Calculated properties

With r2SCAN, we obtain for amorphous Na₂Si₂O₅ with one added Rh atom (net charge 0, mean of the cells) (remark: a learned potential made the glass) a Rh Bader charge, transition-state configuration of migration of -0.01 e, a total magnetization at the diffusion saddle point of 1 Bohr magnetons, a nearest-neighbor distance of Rh at the transition state of migration of 2.20 Å and a host strain energy at the saddle point of the hop of 0.69 eV.
Calculations on an O atom (bonded to 1 Ga and 2 Zn; 3.15 Å from the defect) at an O vacancy with one H 2.1 Å away (charge +1; as H on metal; the missing O was bonded to 3 Ga; the metals nearest to the vacant site are Ga at 1.9 Å, Ga at 2.2 Å, Ga at 2.4 Å, Zn at 2.6 Å and Zn at 2.7 Å) in amorphous Ga-Zn oxide (Ga:Zn = 1:2) with HSE06 on r2SCAN geometries (remark: such values missed their lab check; a learned potential made the glass; the sign means little, as η is near 1) yield an electric quadrupole coupling constant C_Q of the O-17 nucleus of 5.40 MHz.
With r2SCAN on HSE06 geometries, we obtain for Pd on C's site in C (Fd-3m) (charge -2, spin 1, about C3v symmetry, nucleus: C with 4 C at 1.54 to 1.57 Å, 2.91 Å from the atom with the most spin, mean of 6 alike) (remark: in a test radical the isotropic part was over 25% off the all-electron value) an A_iso(¹³C) of 6.90 MHz and an axial component b of the carbon-13 hyperfine tensor (A∥ = a + 2b) of 0.61 MHz.
With PBEsol, we obtain for Heᵢ diffusion in InP (path: the lowest for long-range travel, charge 0) (remark: a rival form or path lies close; the same calculation in r2SCAN missed its lab check) a lowest principal value of the migration dipole tensor, P_saddle − ⟨P_ground⟩ with the ground state averaged over its orientations (positive when it dilates the lattice) of -1.6 eV, an intermediate principal value of the saddle-point elastic dipole tensor relative to the orientation-averaged ground state (positive = expansive) of 2.3 eV and a largest principal value of the saddle-point elastic dipole tensor relative to the orientationally averaged ground-state dipole tensor (positive for lattice expansion) of 2.3 eV.
Calculations on an O atom (bonded to 3 Ga at 1.87 to 1.90 Å) in a-InGaO (In:Ga = 1:5) (sample 7, generated by quenching, no defect introduced) with r2SCAN (remark: such values missed their lab check; a learned potential made the glass) yield an electric quadrupole coupling constant C_Q of the O-17 nucleus of 6.58 MHz and an asymmetry parameter η of the electric field gradient tensor of 0.06.
With binary-encounter-Bethe (BEB) theory on Hartree-Fock orbitals with an ωB97M-V threshold, we obtain for gaseous AlH3(NHMe2) (name: (dimethylamine)trihydridoaluminium) (remark: this method missed its lab check) a peak total electron-impact ionisation cross-section of 12.2 Å².
With r2SCAN, we obtain for an O atom (bonded to 3 Ga; 3.60 Å from the defect) at interstitial H (charge +1; as a hydroxyl; nearest metals Ga at 2.5 Å, Ga at 2.6 Å, Ga at 2.6 Å, Zn at 2.7 Å and In at 2.8 Å) in amorphous InGaZnO_x (In/Ga/Zn molar ratio 2/3/1) (remark: such values missed their lab check; a learned potential made the glass) an electric quadrupole coupling constant C_Q of the O-17 nucleus of 4.40 MHz and an asymmetry parameter η of the electric field gradient tensor of 0.77.
With rev-vdW-DF2//r2SCAN+rVV10, we obtain for the reaction Y-O-H* + Sn(NMe2)4 → Y-O-Sn(NMe2)3* + HNMe2 (next cycle's ligand exchange; following O-H* + YCp3 → O-Y(C5H5)2* + CpH and then O-Y(C5H5)2* + H2O → O-Y(C5H5)(OH)* + CpH and then O-Y(C5H5)(OH)* + H2O → O-Y(OH)2* + CpH; the grafted Y is bonded to three O and one OH of the surface) on (101) surface of α-cristobalite SiO₂ with 4.9 Q³ silanols per nm² (computational cell spanning 1.63 nm^2) (remark: not checked against measurements; a surface group had already gained or lost an atom, unlike in the equation; the starting fragment isn't quite the equation's) a binding energy of the reactant to the surface (negative if bound) of -1.72 eV, a net energy change from isolated reactants to isolated products of -1.49 eV, a reaction energy from isolated reactants to adsorbed products (before desorption) of -2.47 eV and a volatile by-product desorption energy of 0.98 eV.